Simulation summary

Calculations on Mg2CdZn2S5 (I-4m2) (+1.5% biaxial strain in the (001) plane) with PBEsol yield a lowest zone-center optical phonon frequency (negative if imaginary) of 47.67 1/cm, an average high-frequency dielectric constant of 5.268, a n_avg (long-wavelength limit, mean over directions) of 2.295 and a birefringence (ne − no) of -0.043.
Calculations on Al2O9Sr3Ti (P-3m1) ((0001)-plane biaxial strain: +0.5%) with PBEsol yield a lowest zone-center optical phonon frequency (negative if imaginary) of 125.4 1/cm.
Calculations on Sr6SnSiNF (F-43m) with HSE06 yield a lowest zone-center optical phonon frequency (negative if imaginary) of -37.86 1/cm.
With r²SCAN+D3(BJ), we obtain for C2F6S (P21/m) (at 3 GPa) a lowest zone-center optical phonon frequency (negative if imaginary) of 16.69 1/cm.
With r2SCAN, we obtain for Ti2Os3P2 (R3m) a lowest zone-center optical phonon frequency (negative if imaginary) of 104.2 1/cm.
With PET-MAD-S 1.6 (machine-learned potential), we obtain for HgSe2TeZn2 (Cm) (shear strain of +0.75% between the [100] and [010] directions) a lowest zone-center optical phonon frequency (negative if imaginary) of 26.57 1/cm.
With PET-OMAD-S (machine-learned potential), we obtain for HfAuIn (F-43m) a lowest zone-center optical phonon frequency (negative if imaginary) of 139.6 1/cm, a mean phonon thermal conductivity κph at a temperature of 300 K of 11.11 W/m-K and a directionally averaged lattice thermal conductivity at 300 K without isotope scattering of 11.14 W/m-K.
With PBEsol, we obtain for AlGaN2 (P-4m2) (at 5 GPa) a lowest zone-center optical phonon frequency (negative if imaginary) of 161.4 1/cm, a mean phonon thermal conductivity κph at a temperature of 300 K of 118.6 W/m-K, a κ_lat ⊥ c at 300 K of 137.7 W/m-K, a κL along the c axis at 300 K of 80.42 W/m-K and a directionally averaged lattice thermal conductivity at 300 K without isotope scattering of 127.9 W/m-K.
With r²SCAN+D3(BJ)-ATM, we obtain for AlF9Sc2 (P-3m1) ((0001)-plane biaxial strain: -1.6%) a lowest zone-center optical phonon frequency (negative if imaginary) of -25.54 1/cm, an average high-frequency dielectric constant of 2.050, a n_avg (long-wavelength limit, mean over directions) of 1.432 and a birefringence (ne − no) of 0.014.
Calculations on Mg6SeTe5 (R3) with r2SCAN yield a lowest zone-center optical phonon frequency (negative if imaginary) of 43.75 1/cm.
Calculations on W3Rh (Pm-3m) with SevenNet-l3i5 (machine-learned potential) yield a lowest zone-center optical phonon frequency (negative if imaginary) of 72.85 1/cm.
Calculations on CF2Sc2 (R-3m) ((0001)-plane biaxial strain: +2.25%, cell clamped out of plane) with r²SCAN+D3(BJ) yield a lowest zone-center optical phonon frequency (negative if imaginary) of 168.0 1/cm.
Calculations on Hf2ZnN (P63/mmc) (at 1.5 GPa) with PET-OMat-S (machine-learned potential) yield a lowest zone-center optical phonon frequency (negative if imaginary) of 40.12 1/cm.
With r2SCAN, we obtain for AlAs4NSb4 (I-4) ([110] axis strained uniaxially by -1%) a lowest zone-center optical phonon frequency (negative if imaginary) of 58.36 1/cm.
Calculations on Hg4Se3Te (R3m) ((11-20)-plane biaxial strain: -1.2%) with r2SCAN yield a lowest zone-center optical phonon frequency (negative if imaginary) of 14.75 1/cm.
With HISS, we obtain for Y2ZnIn (P4/mmm) a lowest zone-center optical phonon frequency (negative if imaginary) of 107.0 1/cm.